Calculated properties

Crystal; Case; Functional; Remark; Quadrupole coupling C_Q of ¹⁷O [MHz]
amorphous InGaZnO4 quenched at 3 K/ps; "O atom (bonded to 1 In, 1 Ga and 1 Zn; 3.17 Å from the defect) at an O vacancy holding one H (charge -1; as H on metal; the missing O was bonded to 3 In; nearest metals In at 1.9 Å, In at 1.9 Å, In at 2.0 Å, Zn at 2.9 Å and Ga at 3.5 Å)"; HSE06 on r2SCAN geometries; "such values missed their lab check; a learned potential made the glass; metals trap two of the electrons, and in HSE06 such forms are almost never as stable as charge +1; includes a lasting rearrangement of the glass"; 4.24